DFT results

We ran ωB97M-V//ωB97X-D3(BJ) on gaseous Rh(EtCp)(CO) and found that its lowest-energy spin multiplicity is 1.

We ran r²SCAN+rVV10//rev-vdW-DF2 on SiCl3N(C(CH3)(NCH3))(CH3) on NiSi(111) with mixed Ni–Si termination (remark: the same calculation in rev-vdW-DF2 missed its lab check on binding energies; a lower, chelated state may have been missed) and found that its free energy of adsorption with harmonic vibrational contributions at 200 °C and 10 Pa is 0.13 eV, its free energy of adsorption with harmonic vibrational contributions at 300 °C and 10 Pa is 0.47 eV and its free energy of adsorption with harmonic vibrational contributions at 400 °C and 10 Pa is 0.80 eV.

When hexagonal ZnO (P63mc) with Mo substituting for 6.25% of the Zn atoms (2.6×10²¹ cm⁻³) (periodically doped with neutral impurities, r2SCAN cell parameters from before doping, excluding SOC) is calculated with HSE06 on r²SCAN geometries (remark: not checked against measurements), the calculated intrinsic band gap of the host material is 2.514 eV.

When the gas-phase dissociative electron attachment e⁻ + ZnHPh → ZnPh⁻ + H is calculated with r²SCAN-D4//ωB97X-D3(BJ) (remark: not checked against measurements), the thermodynamic threshold energy at 0 K is 2.22 eV.

We ran PBE0-D3(BJ)//ωB97X-D3(BJ) on the gas-phase dissociative ionization e⁻ + AlH(iBu) → Al(iBu)⁺ + H + 2 e⁻ (remark: not checked against measurements) and found that its thermodynamic threshold energy at 0 K is 9.10 eV.

We ran vdW-DF2 on H2 adsorbed on bare CoSi2(111), ending in a Si-Co-Si trilayer (coverage 0.91 per nm², intact) (remark: not checked against measurements; at best metastable, as a reacted form is lower in r2SCAN+rVV10) and found that its Ead (negative values indicate attraction to the surface) is -0.06 eV.

We ran PBE0-D3(BJ)//ωB97M-V on the gas-phase reaction GeH3(iPr) → GeH4 + propene (remark: not checked against measurements) and found that its single-step enthalpy barrier at 298 K is 381.7 kJ mol⁻¹.

When the reaction Ni(tmeda)Cl2* + SiH3* → Ni(tmeda)Cl* + SiH3Cl* on Ni-terminated δ-Ni2Si(100) (axes b < a < c) (tmeda: tetramethylethylenediamine) is calculated with optB88-vdW//rev-vdW-DF2 (remark: this method puts whole depositions too far uphill), the ΔrE for separately adsorbed species is -0.72 eV.

When the reaction MoO2Cl2 → MoO2Cl* + Cl* on ruthenium (0001) surface with an ordered (2×2) oxygen adlayer in hcp hollows at 1/4 monolayer coverage (cell footprint 1.01 nm²) is calculated with rev-vdW-DF2//r²SCAN+rVV10 (remark: not checked against measurements), the reaction energy from the separated reactants to the adsorbed products, with the surface annealed is -2.60 eV.

When an O atom (bonded to C, and to Ti of the surface; accepting an H bond from O) of intact adsorbed hexafluoroacetylacetone (enol) on clean TiN(100) surface (areal coverage of 0.86 per square nanometer) is calculated with RPBE ΔSCF on r²SCAN+rVV10 geometries (remark: not checked against measurements; at best metastable, as a reacted form is lower), the core-level O 1s binding-energy shift (relative to O bonded to C in gaseous Hhfac, after adding the adsorbate-free surface's work function) is -4.65 eV.

When a B atom (bonded to 3 Br, and to 3 Cu of the surface) of intact adsorbed BBr3 on clean Cu(111) surface (areal coverage of 1.14 per square nanometer) is calculated with r²SCAN on r²SCAN+rVV10 geometries (remark: at best metastable, as a reacted form is lower), the ground-state q_Bader(B) is 0.85 e, the Bader atomic charge q(B) in the core-hole final state, hole charge counted is -0.24 e and the number of electrons gained by the adsorbate on core-hole formation from Bader analysis, which overestimates the charge transfer is 0.97.

We ran HSE06 on r²SCAN geometries on an O atom (bonded to 2 In and 1 Ga; 3.79 Å from the defect) at interstitial H (charge -1; as H on metal; nearest metals In at 1.8 Å, In at 2.0 Å, Ga at 2.8 Å, In at 3.0 Å and In at 3.6 Å) in amorphous In-Ga oxide (In:Ga = 1:2) (remark: such values missed their lab check; a learned potential made the glass; usually not the lowest form at this charge; includes a lasting rearrangement of the glass) and found that its ¹⁷O NMR quadrupolar coupling parameter C_Q is 5.63 MHz.

We ran r²SCAN+rVV10 on the band of the bend of NH bonded to three Al (the higher in wavenumber of 2 such; one mode per cell) at the reacting site before the step N-H* + Hf(NEtMe)4 → N-Hf(NEtMe)3* + HNEtMe on saturated AlN(10-10) with one Al–NH2 bond per topmost Al and one N–H bond per topmost N (cell covering 0.9 square nanometres) (remark: not checked against measurements) and found that its IR intensity per cell with the field normal to the surface is 0.1 km/mol.

We ran GGA-PBEsol on Na/Al co-substituted wurtzite ZnO with cation-site fractions of 4.17% Na and 4.17% Al (zero pressure, one Zn44Na2Al2O48 SQS, single-domain state) (remark: not checked against measurements) and found that its elastic constant C11 is 196 GPa, its elastic constant C12 is 118 GPa, its elastic constant C13 is 104 GPa, its elastic constant C33 is 206 GPa and its elastic constant C44 is 36 GPa.

When a Si atom (bonded to 4 Si at 2.38 to 2.60 Å; 1.9 Å from the defect's centre; 4.1 Å into the Si from the interface) at a Si vacancy (charge 0; 5.1 Å into the Si from the interface) in a stack of Si4O5N2 film on the Si(001) substrate is calculated with HSE06 ΔSCF (remark: atoms' shifts narrowly missed their lab check; one small model of the interface; the frozen core made Si's shifts 12% too large in test molecules), the Si 2p BE shift vs. the same atom without the defect is 0.49 eV.

When the etch step (*N)2(*NH)Si(OH) + HF(g) → (*N)2(*NH)SiF + H2O(g) (HF replacing OH) on β-Si3N4(0001) slab capped with 6.0 NH2/nm² and 6.0 NH/nm² (computational cell spanning 1.50 nm² in the surface plane) is calculated with r²SCAN+rVV10 (remark: so low a frequency is only rough), the lower bound on the imaginary frequency of the transition state is 188 cm^-1.

We ran r²SCAN+rVV10 on a gain peak (mostly the symmetric C-H stretch of CH3 bonded to Si) in the infrared difference spectrum (after less before, reacting groups only, field normal to the surface, 20 cm-1 line width) of the step O-H* + SiMe3(OEt) → O-SiMe3* + EtOH on a-SiO2 (4.1 OH/nm²) (cell covering 1.5 square nanometres) (remark: not checked against measurements; one small patch, and a learned potential made the glass; the product may have lower forms) and found that its IR intensity gain per cell, expressed as a single line of equal peak height is 2.8 km/mol.

When single Mo atom on freestanding monolayer 1H-WSe2 with a V_W defect is calculated with r²SCAN+rVV10 (remark: not checked against measurements; leaving the opening costs more), the through-plane migration barrier across the sheet from the deepest site is 8.04 eV.

We ran optB86b-vdW on an antiparallel bilayer of ZrS2 on H-MoTe2 in AbA CbA stacking (sites lettered from the bottom, anions in capitals, strained to a common lattice) (remark: not checked against measurements; rough, as the gap is nearly or fully closed; sensitive to the choice of valence shells) and found that its energy relative to AbA BaC stacking is -21.42 meV per unit cell and its interlayer gap Δz between the interfacial atomic planes is 3.093 Å.

We ran RPBE on Cl substituting for Ru at the Σ7 (321)[-111] symmetric tilt grain boundary in CsCl-type RuAl (one solute atom per 1.00 nm²) (remark: not checked against measurements) and found that its E_seg,min (from a substitutional site in bulk RuAl, negative if bound) is -1.56 eV.

We ran HSE06 ΔSCF on r²SCAN geometries on a Zn atom (neighbours O at 1.89, 1.93, 1.94 and 2.19 Å; nearest metal Ga at 2.77 Å; 2.83 Å from the defect) at an O vacancy (charge +2; the missing O was bonded to 1 In, 2 Ga and 1 Zn; nearest metals Ga at 2.1 Å, Ga at 2.2 Å, In at 2.5 Å, Zn at 2.8 Å and Ga at 3.7 Å) in amorphous InGaZnO4 with a low mass density of 5.53 g cm⁻³ (remark: not checked against measurements; a learned potential made the glass; without the cell's charged background, about 0.2 eV higher per unit of positive charge) and found that its Zn 2p core-level binding energy shift relative to the Zn average in the defect-free film is 0.65 eV.

We ran PBE0-D3(BJ)//ωB97X-D3(BJ) on gaseous IrOBr3⁻ (doublet, anion of: tribromooxoiridium) and found that its electronic energy of the quartet relative to the doublet is 0.08 eV.

When Rh(CO) adsorbed on the Rh (211) facet is calculated with rev-vdW-DF2, the sum of net atomic Bader charges over the adsorbate is -0.22 e, the work function change upon adsorption at one adsorbate per 1.07 nm² is 0.34 eV and the highest-frequency harmonic mode of the adsorbate is 1734 cm^-1.

We ran r²SCAN+rVV10 on atomic O adsorbed on fluorinated MgO(111), with 13.1 bridging F per nm² (surface concentration 1.09E14 cm-2) (remark: a bond of the surface opens) and found that its adsorbate charge state from Bader charge analysis (net charge, electron gain negative) is -0.90 e, its vacuum-level change caused by the adsorbate is -0.04 eV and its modulus of the adsorbate's Hirshfeld-projected spin magnetic moment is 0.00 μB.

We ran CCSD(T)//ωB97X-D3(BJ) on the dissociative attachment process e + SiH2ClI → H + SiHClI⁻ in the gas phase (remark: not checked against measurements) and found that its thermodynamic threshold energy at 0 K is 1.20 eV.

We ran ωB97M-V/SMD//B3LYP-D4 on the transition state in the aqueous cleavage of the Al-O bond of Al(OH)2(H2O)-OAl(OH)2(H2O) (a cluster model of Al2O3) by water (3 further explicit waters, in pure water, hydrolysis; at this point: Al-O breaks) and found that its Wiberg bond index of the Al–O bond to the leaving group is 0.12, its intrinsic atomic orbital (IAO) charge on the Al center is 1.55 e and its leaving O atom charge (IAO) is -0.95 e.

We ran ωB97M-V//ωB97X-D3(BJ) on the gas-phase dissociation CuF(dmap)⁺ → Cu(dmap)⁺ + F (dmap: 1-dimethylamino-2-propoxo) (remark: not checked against measurements; a ground state's spin is unsure; the ion is at best metastable) and found that its energy of dissociation at 0 K is 2.92 eV.

We ran HSE06 hybrid DFT on W on In's site in bixbyite In2O3 (Ia-3) (in its lowest form at each charge) (remark: not checked against measurements) and found that its minimum dE_f/dε over defect orientations for biaxial tensile strain in the (001) plane, q = +3, EF at the VBM is -24 meV/%, its (dE_f/dε_∥)_max over orientations, (001) biaxial strain, tension positive, q = +3, EF = E_VBM is -7 meV/%, its rate of change of the formation energy with uniaxial-stress tensile strain along [110], q = +3, Fermi energy at the valence band edge, lowest value over orientations is -10 meV/% and its maximum strain derivative of the defect formation energy over orientations, uniaxial tension along [110], charge state +3, Fermi level at the VBM is -2 meV/%.

When a free-standing (010) film of 6 cation layers cut from monoclinic (P21/c) HfO2 (at -3% biaxial strain, bare) is calculated with r²SCAN+rVV10 (remark: not checked against measurements; the k-mesh can miss a band edge), the Eea relative to the bulk conduction-band edge (mean of both sides) is 3.77 eV.

We ran r²SCAN+rVV10 on monoclinic (P21/c) ZrO2 with Al on 6.25% of the cation sites and W on 3.12% of the cation sites (stress-free, one quasi-random Zr29Al2WO64 cell) and found that its Q_Bader(Al), mean is 2.60 e, its Q_Bader(Zr), mean is 2.68 e, its Q_Bader(W), mean is 3.13 e and its Q_Bader(O), mean is -1.34 e.

When bis(ethylcyclopentadienyl)ruthenium adsorbed on a full inhibitor layer of trimethoxy(propyl)silane (bound by Si(nPr)(OMe)3 + H* → SiC5H13O2* + CH4O; 2.3 per nm²) on hydroxylated m-ZrO2(-111) with 4.5 × 10¹⁴ bridging OH/cm² (surface cell area 1.33 nm², p = 10 Pa) is calculated with transition-state theory on rev-vdW-DF2//r²SCAN+rVV10 (remark: not checked against measurements; with estimated vibrations), the log10 θeq of the intact molecule at 250 °C, neglecting reactions is -9.7.

We ran GGA-PBEsol on Zn/Zr co-substituted wurtzite AlN with cation-site fractions of 8.33% Zn and 8.33% Zr ((0001) epitaxial film, +2% biaxial strain, alloy modeled by one Al40Zn4Zr4N48 SQS) (remark: the same calculation in r2SCAN+rVV10 missed its lab check) and found that its k_t² is 16.5 %.